Computed values

(Mg, Zr) co-doped layered hexagonal AlN with 16.7% Mg and 16.7% Zr on the cation sites, layers held flat (pinned to the wurtzite polymorph's (0001) surface mesh, biaxial in-plane strain of +3%, cation disorder from a single Al32Mg8Zr8N48 SQS) was studied in r²SCAN+rVV10 (remark: not checked against measurements), where its total energy difference with respect to the wurtzite-phase film equals 90.0 meV per formula unit.

A H_i center in sphalerite ZnSe (spin state with total moment 1 μB for defect charge 0 and 0 μB for defect charge -1) was studied in HSE06 (remark: one charge is never the lowest (negative U)), where its ΔQ in the one-dimensional configuration coordinate diagram (0/-1) equals 7.88 amu^½ Å and its max. atomic displacement, 0/-1 equals 0.59 Å.

Within CCSD(T)//ωB97X-D3(BJ), the gas-phase ligand exchange NbBr5 + SiCl4 → NbBr4Cl + SiBrCl3 (remark: not checked against measurements) is found to have a reaction enthalpy ΔH_r (298 K) of 8.7 kJ/mol.

Rh(cod)Cp adsorbed on Rh(111) precovered with 7.6 CO per nm² (1.57 nm² cell, cod: 1,5-cyclooctadiene) was studied in rev-vdW-DF2 (remark: this method missed its lab check on clean surfaces), where its formation energy (against Rh(cod)Cp(g)) equals -2.49 eV and its ΔΔE_ads vs. clean surface (positive = weaker binding) equals -0.94 eV.

the aqueous-phase hydrolysis of the In-As linkage by H3O⁺ in the In(OH)2(H2O)-AsH2 cluster representing InAs (2 additional explicit water molecules, 1 M etchant, hydrolysis) was studied in LC-ωPBE-D3(BJ)/SMD//B3LYP-D4 (remark: this method missed its lab check; the change with temperature is unreliable; the metal has fewer neighbors than in many solids, so may react far more easily than its film; the metal may hold too few waters; ωB97M-V's barriers on metals are below measured ones), where its decadic logarithm of the Eyring–Polanyi rate per bond in s⁻¹ at 80 °C with etchant at 1 mol dm⁻³ equals 0.6 and its decadic logarithm of the Eyring–Polanyi rate per bond in s⁻¹ at 160 °C with etchant at 1 mol dm⁻³ equals 2.7.

Within r²SCAN ΔSCF on r²SCAN+rVV10 geometries, a Cl atom (in Cl3Hf; bonded to Hf, and to Y of the surface; one of 2 alike) of reacted HfCl4 (split into Cl3Hf (on O and Y) and Cl (on Y)) on (111)-oriented bixbyite Y2O3 with a bare surface (adsorbate coverage of 0.52 per nm²) (remark: its lab check passed, but had no case like this; other products may be lower) is found to have an E_B(Cl 2p3/2) (adsorbate-free surface E_vac = 0, calibrated to one experimental line) of 202.87 eV.

Within ωB97M-V//ωB97X-D3(BJ), the gas-phase dissociative ionization e⁻ + NbCl4(NEtMe) → NbCl4 + NEtMe⁺ (rearranged) + 2 e⁻ (remark: not checked against measurements) is found to have a thermochemical onset at 0 K of 7.56 eV.

reaction of adsorbed Co(tmeda)(CH3)Cl with adsorbed H to give adsorbed Co(tmeda)Cl and adsorbed CH4 on Co(0001) (tmeda: tetramethylethylenediamine) was studied in harmonic transition-state theory on RPBE//rev-vdW-DF2 (remark: the barrier may be far too high, as the path may not begin at the reactant's lowest pose; only an estimate, as no saddle converged; further bonds break past the saddle), where its log10 of the forward rate constant in s⁻¹ at 200 °C, per site at unit coverages equals -3.4, its log10 of the forward rate constant in s⁻¹ at 300 °C, per site at unit coverages equals -0.6 and its log10 of the forward rate constant in s⁻¹ at 400 °C, per site at unit coverages equals 1.4.

Within r²SCAN, hydrogen-occupied oxygen vacancy (one H) in a-In-Ga-Mg-O, metal atomic ratio In:Ga:Mg = 1:1:1 (charge +1, with H bonded to In at 1.96 Å, In at 2.18 Å, In at 2.20 Å, Mg at 2.21 Å, and 2.60 Å from the nearest O) (remark: a learned potential made the glass; this method's wavenumbers just missed their lab check) is found to have an ω_max of H (harmonic) of 1165 1/cm and a net Bader charge of H of -0.56 e.

Within r²SCAN, InAlP2 (P-4m2) with Sn on 12.5% of the In sites (1.4×10²¹ cm⁻³) (ordered alloy, periodic array of neutral dopants, at the undoped r2SCAN lattice, site symmetry -42m) (remark: not checked against measurements; the moment in the relaxation may come from a coarse k-mesh) is found to have a total moment μ_tot per dopant of 0.64 Bohr magnetons.

Within optB88-vdW//rev-vdW-DF2, the reaction Pt(MeCp)(CH3)3* + H* → Pt(CH3)3* + MeCpH* on Pt(111) (MeCpH: 1-methylcyclopentadiene) (remark: the same calculation in rev-vdW-DF2 missed its lab check; only an estimate, as no saddle converged) is found to have an activation energy relative to the separately adsorbed reactants of 0.80 eV.

Sc-doped, O-deficient tetragonal Hf0.25Zr0.75O2 (P42/nmc) with Sc on 12.5% of cation sites and compensating vacancies on 3.12% of O sites (zero pressure, one Zr21Hf7Sc4O62 SQS) was studied in r²SCAN+rVV10, where its density equals 6.828 g cm⁻³ and its effective infrared-active mode frequency equals 229 1/cm.